First-principles data

| Formula | Case | Theory | Remark | Log10 of the rate constant in s⁻¹ (200 °C) | Log10 of the rate constant in s⁻¹ (300 °C) | Log10 of the rate constant in s⁻¹ (400 °C) |
|---|---|---|---|---|---|---|
| inward O diffusion step at the Al3Sc(111) surface terminated by Al and Sc | 4.6 oxygen adatoms per square nanometer (4 per cell), all left on the surface but the most weakly bound, which moves from its best surface site to its best buried site no deeper than 2.15 Å | BEEF-vdW + harmonic transition-state theory on rescaled rev-vdW-DF2 geometries and vibrations | not checked against measurements | 3.6 | 5.2 | 6.4 |